With Tersoff (force field), we obtain for GeSi2 (space group P3m1) (ε_[0001] = +2.4%, uniaxial) a volume per atom of 21.2 Å³ per atom.